Calculated properties

Crystal & Symmetry & Case & Functional & Remark & Result \\
\hline
splitting of surface-bound SiF2I2 into surface-bound SiFI2 and one fluorine adatom on the nickel/silicon-terminated (010) face of NiSi (b the shortest axis, c the longest) & - & - & rev-vdW-DF2 & not checked against measurements & reaction energy (each species adsorbed separately) -1.23 eV \\
gaseous SiF2I2 & - & name: difluorodiiodosilane & binary-encounter-Bethe (BEB) theory on G0W0 levels//ωB97X-D3(BJ) & not checked against measurements & total electron-impact ionization cross section at 100 eV 13.8 Å²; total electron-impact ionization cross section at 200 eV 10.7 Å²; total electron-impact ionization cross section at 500 eV 6.27 Å²; total electron-impact ionization cross section at 1000 eV 3.80 Å² \\
diamond-cubic germanium & Fd-3m, #227 & $\mathrm{Cr_{Ge}}$, at the measured lattice, charge 0, spin 1, about Td symmetry, nucleus: Ge with 4 Ge at 2.44 to 2.45 Å, 4.01 Å from the atom with the most spin, mean of 12 alike & r2SCAN on HSE06 geometries & may be spin-contaminated; the isotropic part lacks core polarization & isotropic ⁷³Ge hyperfine coupling a -2.65 MHz; axial ⁷³Ge hyperfine coupling b (A∥ = a + 2b) 0.30 MHz \\
gas-phase protolysis Sn(N(CH$_{3}$)$_{2}$)4 + N$_{2}$H$_{4}$ → Sn(N(CH$_{3}$)$_{2}$)3(NH$_{2}$NH) + HN(CH$_{3}$)$_{2}$ & - & - & PW6B95-D3(BJ)//ωB97X-D3(BJ) & - & reaction enthalpy at 298 K 4.8 kJ/mol \\
Ti on Ga's site near the interface of amorphous Al2O3 on β-Ga2O3(-201) & - & 2.3 Å into β-Ga$_{2}$O$_{3}$ from interface 1 & r2SCAN meta-GGA & one site in one model; shallow levels aren't counted & stable charge with the Fermi level at the VBM of β-Ga2O3 1 e; stable charge with the Fermi level at the CBM of β-Ga2O3 0.00 e \\
unmodified rhodium (111) & - & ordered monolayer of the thiol C2H6S (R-SH → RS* + ½ H2, R = ethyl), grafting density 5.36 molecules/nm², 1 per simulation cell & r2SCAN+rVV10 on rev-vdW-DF2 geometries & this kind of calculation missed its lab check; such changes were mostly too negative & change in work function on coating -1.82 eV \\
Mo & Im-3m & Ru-Ru pair (Ru on Mo's site), 108-site supercell & r2SCAN meta-GGA & not checked against measurements; only an order of magnitude, with no vibrational entropy & log10 of the equilibrium pairing constant (the pairs' concentration over the product of the lone atoms', all per host atom, in dilute solution at 100 °C) 2.3; log10 of the equilibrium pairing constant (the pairs' concentration over the product of the lone atoms', all per host atom, in dilute solution at 400 °C) 1.6 \\
HfZrO4 & Pc & Al on Hf's site next to C on O's site, polar orthorhombic phase, Hf and Zr in alternate (001) planes, charge +3, at a 3-fold site of O, C1 symmetry, local vibrational mode: the highest of 3 & RPBE at r2SCAN's lattice & its lab check passed, but had no case like this & harmonic wavenumber 1346 cm-1 \\
Ti & P63/mmc & free-standing 1.16 nm diameter [2-1-10] nanowire, 18 atoms per repeat & RPBE on rescaled r2SCAN geometries & partly reconstructed from the ideal cut; a lower magnetic state may have been missed & largest atomic magnetic moment 1.05 μB; lowest atomic magnetic moment (negative if opposed to the largest) -0.81 μB; net sum of the atomic magnetic moments (per 18-atom cell) 3.11 μB \\
Al$_{8}$Mo$_{3}$ & C2/m, #12 & $\mathrm{V_{Mo}}$–$\mathrm{O_{i}}$, empty 2a Mo site, setting with β = 101° & RPBE & not checked against measurements & formation energy relative to that of O's most stable site (extreme Al-rich limit, where a native defect costs no energy) 0.00 eV; formation energy relative to that of O's most stable site (extreme Mo-rich limit, where a native defect costs no energy) 0.87 eV; formation energy relative to that of O's most stable site (chemical potentials midway between their two extremes) 0.00 eV \\
hexagonal lanthanum oxide & - & $\mathrm{Co_{La}}$, charge +3, spin 5/2, about Cs symmetry, nucleus: La with 7 O at 2.32 to 2.75 Å, 3.4 Å from the atom with the most spin, mean of 2 alike & HSE06 hybrid DFT & a lower, rearranged state exists & net spin on the atom (in its Voronoi cell) -0.001 electrons; net s spin on the atom (in its PAW sphere) 0.001 electrons; net p spin on the atom (in its PAW sphere) 0.003 electrons; net d spin on the atom (in its PAW sphere) -0.003 electrons \\
N$_{2}$O* → NO* + N* on Ru(0001) at a TMM precoverage of 2.9 nm⁻² & - & 1.02 nm² cell, tmm: trimethylenemethane & rev-vdW-DF2 & this method missed its lab check on clean surfaces' barriers & activation barrier from the adsorbed reactant 0.19 eV; reverse activation barrier from the separately adsorbed products 2.24 eV; energy of the transition state relative to the gas-phase reactant -0.89 eV; energy of the transition state less that on the clean surface, both relative to the gas 0.29 eV \\
hydroxylated α-Al$_{2}$O$_{3}$(0001) (15.3 bridging OH/nm²) & - & band of the O-H stretch of hydrogen-bonded OH bonded to three Al (one mode per cell) at the reacting site after the step O-SiMe3* + Al2Me6 → O-Al2Me5* + SiMe4 (earlier: SiMe3(NMe2) binds at O-H and loses NMe2 as HNMe2), simulation cell of 1.4 nm² & r2SCAN+rVV10 & such values missed their lab check in r2SCAN+rVV10; the product may have lower forms & harmonic wavenumber 3209 cm-1; harmonic wavenumber with D in place of H 2337 cm-1 \\
HCl-driven scission of the Ge–O bond of Ge(GeH$_{3}$)(OH)$_{2}$–OGeH$_{3}$, a cluster model of native germanium oxide, in aqueous solution & - & associative reaction path, 1 M etchant as a preformed complex, 3 added explicit waters & PBE0-D3(BJ)/SMD//B3LYP-D4 & this method missed its lab check & Gibbs energy of the reactant complex relative to the separated reactants (25 °C) 2.3 kJ/mol; Gibbs energy of the first transition state relative to the separated reactants (Ge-Cl forms and H transfer, 25 °C) 19.7 kJ/mol; Gibbs energy of the intermediate relative to the separated reactants (adduct, 25 °C) 15.6 kJ/mol; Gibbs energy of the second transition state relative to the separated reactants (Ge-O breaks, 25 °C) 21.4 kJ/mol; Gibbs energy of the product complex relative to the separated reactants (25 °C) 8.0 kJ/mol \\
pristine (001) facet of C54-type TiSi$_{2}$ & - & Cl atom (bonded to Mo) of intact adsorbed MoCl5, surface coverage 0.64 nm⁻² & r2SCAN ΔSCF on r2SCAN+rVV10 geometries & its lab check passed, but had no case like this; the thin slab distorts; the surface is metastable, as it has a lower form; at best metastable, as a reacted form is lower; a charge-transfer final state, so the main line may lie higher & core-level Cl 2p3/2 binding energy (from the Fermi level, calibrated to one measured line) 197.06 eV \\
single In atom adsorbed on Nb(110) & - & - & RPBE & the same calculation in r2SCAN+rVV10 missed its lab check on barriers & hopping diffusion barrier in the easiest direction 0.078 eV \\
a Ga vacancy near the interface of HfO2 on GaN(0001) & - & 1.6 Å into the GaN from interface 2, the N face, (000-1), of GaN against HfO2, at a site bonded to 4 N & HSE06 hybrid DFT & one site in one model; includes a wider rearrangement of the stack; not converged with the cell's size; this method missed its lab check & transition level above valence band of amorphous HfO2 (+1/0) 2.56 eV; transition level below conduction band of amorphous HfO2 (+1/0) 2.99 eV; transition level above valence band of GaN (0/-1) 2.36 eV; transition level below conduction band of GaN (0/-1) 0.85 eV; transition level above valence band of amorphous HfO2 (0/-1) 3.03 eV; transition level below conduction band of amorphous HfO2 (0/-1) 2.52 eV \\
tantalum carbide & Fm-3m, #225 & copper atoms randomly occupying tantalum lattice sites, Ta-site fraction 6%, overall site fraction 2.9/100 & DFT (PBEsol) & - & density of states at the Fermi level 0.29 states/(eV atom) \\
amorphous In-Zn oxide (In:Zn = 1:2) & - & O atom (bonded to 1 In and 3 Zn; 3.26 Å from the defect) at an O vacancy (charge +2; the missing O was bonded to 2 In and 2 Zn; nearest metals In at 2.4 Å, In at 2.4 Å, Zn at 2.5 Å, Zn at 2.5 Å and Zn at 2.8 Å) & r2SCAN meta-GGA & such values missed their lab check; a learned potential made the glass; includes a lasting rearrangement of the glass & quadrupole coupling C_Q of ¹⁷O 2.83 MHz; field-gradient asymmetry η 0.71 \\
substitution equilibrium [Ge(OH)$_{6}$]²⁻ + C$_{2}$H$_{6}$O$_{2}$ ⇄ [Ge(C$_{2}$H$_{4}$O$_{2}$)(OH)$_{4}$]²⁻ + 2 H$_{2}$O in aqueous medium & - & ligand, in any protonation state: ethylene glycol & ωB97M-V/C-PCM//B3LYP-D4 with no outer waters & not checked against measurements, and ωB97M-V/SMD's mean absolute error on binding constants is 9.3 log units & log10 of the equilibrium constant at 25 °C 3.8 \\
amorphous InGaO_x (In/Ga = 1/5) & - & In atom (neighbours O at 2.15, 2.16, 2.16 and 2.23 Å; H at 1.68 Å; nearest metal Ga at 2.87 Å; 1.68 Å from the defect) at an O vacancy holding one H (charge -1; as H on metal; the missing O was bonded to 1 In and 2 Ga; nearest metals Ga at 1.4 Å, Ga at 1.6 Å, In at 2.4 Å, Ga at 2.9 Å and Ga at 3.4 Å) & HSE06 on r2SCAN geometries & such values missed their lab check, which had only other elements; a learned potential made the glass; metals trap two of the electrons, and in HSE06 such forms are almost never as stable as charge +1 & quadrupole coupling C_Q of ¹¹⁵In -402 MHz; field-gradient asymmetry η 0.28 \\
vanadium aluminum carbide & P6$_{3}$/mmc, #194 & $\mathrm{Sb_{V}}$ & PBEsol on r2SCAN geometries & not checked against measurements & solution energy (against bulk Sb and bulk V) 5.16 eV \\
a single Ru adatom on Pt(111) under 1.5% of biaxial compression & - & - & r2SCAN+rVV10 & not checked against measurements & hopping diffusion barrier in the easiest direction 0.201 eV \\
a-InGaZnO (In:Ga:Zn = 1:1:4) & - & Ga atom (bonded to 4 O; 3.53 Å from the defect) at an O vacancy with one H 4.2 Å away (charge -1; as H on metal; the missing O was bonded to 1 In and 3 Zn; the metals nearest to the vacant site are Ga at 1.5 Å, In at 1.8 Å, Zn at 2.5 Å, Zn at 2.6 Å and Zn at 3.3 Å) & r2SCAN meta-GGA & not checked against measurements; a learned potential made the glass; metals trap two of the electrons, and in HSE06 such forms are almost never as stable as charge +1; without the cell's charged background, about 0.2 eV higher per unit of positive charge; with the core hole its sign may differ & initial-state Ga 1s binding-energy shift (relative to its element's mean in the defect-free film) 0.05 eV; initial-state Ga 1s binding-energy shift (relative to the same atom without the defect) -0.03 eV \\